crystal  symmetry  theory  polycrystalline P-wave velocity [km/s]  v$_t$ (polycrystal) [km/s]  elastic-constant Debye temperature T$_D$ [K]
Ti$_3$Ni$_3$In$_2$Ga  Amm2  DFT (PBEsol)  5.344  2.743  372.1